Calculated properties

Within r²SCAN+rVV10, C14H15ClCuN2O7 (P-1) is found to have a volume of 9 Å³/atom.
InAg2Mg8 (C2/m) was studied in r²SCAN, where its volume equals 22 Å³/atom.
Within r²SCAN, RhFeSb6 (C2/m) is found to have a volume of 25 Å³/atom.
Zn6Mg2Ba (Immm) was studied in r²SCAN, where its volume equals 21 Å³/atom.